Computed values

With r2SCAN+rVV10, we obtain for the reaction RuEt(CO)2* + H2 → RuH(CO)2* + C2H6 on methylated amorphous SiO2 (a model of SiOCH), with 2.8 Si-CH3 and 1.4 OH per nm², carrying the product of O-H* + RuCpEt(CO)2 → O-RuEt(CO)2* + CpH (1.45 nm² supercell) (remark: one patch of a glass that a learned potential made; the slab may have a lower form) a Bader charge of the reacting Ru atom at the transition state of 0.96 e and a Bader charge of the reacting C atom at the transition state of -0.12 e.
With r2SCAN+rVV10, we obtain for a loss peak (mostly the antisymmetric Ge-H stretch of GeH2 bonded to two Ge) in the infrared difference spectrum (after less before, reacting groups only, field normal to the surface, 20 cm-1 line width) of the step H* + H* → H2(g) (with both atoms from the first of two neighbouring top atoms that aren't dimerised (GeH-H and GeH-H); each site atom also has an outer H) on Ge(001)-(2×1) surface covered with adsorbed hydrogen (cell area 2.6 nm²) (remark: not checked against measurements; this method's intensities are noisy on Si and Ge, and weak ones by twofold or more; the product may have lower forms) an infrared intensity lost (per cell, as that of one line of the same height) of 23 km/mol.
Calculations on the etch step *Al + *OH + HF(g) + H2O(g) → *Al-F + H2O(g) + H2O(g) (HF turning OH into H2O, with H2O as the proton's relay) on amorphous Al2O3 surface with 7.2 OH nm⁻² (1.11 nm² surface cell) with transition-state theory on HSE06-D3(BJ)//r2SCAN+rVV10 (remark: not checked against measurements; a lower path may exist; one patch of a glass that a learned potential made; the products lie above the transition state; the surface is metastable, as it has a lower form) yield a log10 of the rate constant of crossing the barrier in s⁻¹ (from the adsorbed state, 25 °C) of 3.7, a log10 of the rate constant of crossing the barrier in s⁻¹ (from the adsorbed state, 250 °C) of 7.5 and a log10 of the rate constant of crossing the barrier in s⁻¹ (from the adsorbed state, 600 °C) of 9.5.
With DFT-r2SCAN, we obtain for interstitial oxygen at the (112)/[1-10] symmetric tilt boundary in θ-phase CuAl2 (1 solute atom per 0.83 nm²) (remark: not checked against measurements; the fracture surfaces are metastable) a Rice-Wang change in the work of separation per solute atom (negative if embrittling) (solute at its most stable site on either fracture surface) of -0.14 eV, a change in the work of separation per area (solute at its most stable site on either fracture surface) of -0.03 J/m² and a free-surface segregation energy from an interstitial site in bulk CuAl2 (negative if bound) (solute at its most stable site on either fracture surface) of -0.34 eV.
Calculations on the gas-phase reaction Al(N(CH3)2)(CH3)2 → Al(CH3)2 + N(CH3)2 with r2SCAN-D4//PBE0-D3(BJ) (remark: not checked against measurements) yield a reaction enthalpy at 298 K of 369.1 kJ/mol.
Calculations on the band of the bend of SiH bonded to Ge and two Si (mixed with the motion of the slab's own bonds; the lower in wavenumber of 2 such; one mode per cell) at the reacting site after the step SiH2* → SiH* + H* (bridging neighbouring atoms of two dimers in one row (Si and Ge)) on otherwise pristine 2×1-reconstructed silicon (001) surface (cell area 2.4 nm²) with DFT-PBEsol (remark: the product may have lower forms) yield a harmonic wavenumber of 437 cm-1.
With DFT (LDA), we obtain for the tetragonal (P42/nmc) phase of Hf0.5Zr0.5O2 doped with Mg on 3.12% of cation sites, with 1.56% of the O sites vacant for charge compensation (-2% biaxial strain relative to the polar phase's (001) plane, lowest-energy orientation for this phase, one Zr16Hf15MgO63 SQS cell) (remark: the same calculation in r2SCAN+rVV10 missed its lab check) an energy relative to the polar Pca21 film of 12.7 meV per formula unit.
Calculations on the polar o-phase of Hf0.5Zr0.5O2 (Pca2_1) with Sn substituting 6.25% of the cations and 1.56% of the O sites left vacant without charge compensation (zero external stress, one special quasi-random Hf15Zr15Sn2O63 cell, domain-wall-free switching with interchange of the spacer and polar layers) with DFT-PBEsol (remark: the same calculation in r2SCAN+rVV10 missed its lab check; another path to the same state is lower; real films switch at far lower fields) yield an intrinsic coercive field from the path's steepest slope (forward) of 13.9 MV/cm and an intrinsic coercive field from the path's steepest slope (backward) of 12.3 MV/cm.
With r2SCAN-D4//ωB97X-D3(BJ), we obtain for the gas-phase dissociative ionization e⁻ + Co(EtCp) → Co + EtCp⁺ + 2 e⁻ (remark: not checked against measurements; a ground state's spin is unsure) a thermochemical threshold energy at 0 K of 10.50 eV.
With a collision-limit estimate on ωB97M(2)//PBE0-D3(BJ), we obtain for the gas-phase reaction TiF(NMe2)3 → Ti(NMe2)3 + F (remark: not checked against measurements) a log10 of an upper bound on the high-pressure rate constant in s⁻¹ (200 °C) of -51.2, a log10 of an upper bound on the high-pressure rate constant in s⁻¹ (300 °C) of -39.3 and a log10 of an upper bound on the high-pressure rate constant in s⁻¹ (400 °C) of -30.9.
With DFT-HSE06, we obtain for F on C's site next to P on Si's site in 4H-SiC (P63mc) (in its lowest form at each charge) (remark: not checked against measurements) a change in formation energy at a hydrostatic volume change of -1.5% (charge 0) of 117 meV, a change in formation energy at a hydrostatic volume change of +1.5% (charge 0) of -122 meV and a change in formation energy at +1% strain under uniaxial stress along [100] in the most favourable orientation (charge 0) of -77 meV.
With r2SCAN on HSE06 geometries, we obtain for the Si_Hf-V_O complex in baddeleyite-type HfO2 (charge +1, spin 1/2, on the O site with 3 Hf at a mean 2.08 Å, about C1 symmetry, nucleus: Hf with 7 O at 2.02 to 2.36 Å, 3.46 Å from the atom with the most spin) (remark: hardly checked against measurements for such a metal; this charge is never the stable one; the orbital term is left out, and may be large; the isotropic part lacks core polarization) an isotropic ¹⁷⁷Hf hyperfine coupling a of 11.1 MHz and an axial ¹⁷⁷Hf hyperfine coupling b (A∥ = a + 2b) of 0.29 MHz.